Simulation summary

crystal; space group; theory; remark; net magnetic moment μ [μ_B/atom]
Pr₂SiN₃; Cmce; DFT-r2SCAN; 4f moments left out; 0.00
In₂Cd₅Te₈; I4̄m2; r2SCAN+rVV10; -; 0.00
Cu₃Ni₂La; P6/mmm; DFT-r2SCAN; -; 0.00
AgMg2InSe4; Pmn21; DFT-r2SCAN; -; 0.00
Au₂PbF₈; I422; DFT-r2SCAN; -; 0.00
Ni₃ThB; Imma; r2SCAN+rVV10; -; 0.00
kesterite Ag2ZnGeS4; I-4; DFT-HSE06; -; 0.00
Al₂Fe₅Si; I4/mmm; DFT-r2SCAN; the magnetic order is undecided; 0.00